First-principles data

[DFT-LDA] Ba2HgAuAs2 [#187]: mean atomic volume = 27 A^3/atom
[r2SCAN+rVV10] NiAg2In [I4/mmm], on the lattice of AuAg2In (remark: doubtful): average Fermi velocity = 7.819 10⁵ m/s